compound	space group	system	theory	substitution energy [eV]
AlGaMg3N4	Cc, no. 9	Co substituting for Al, 1 in 4	SevenNet-0 (machine-learned potential)	3.8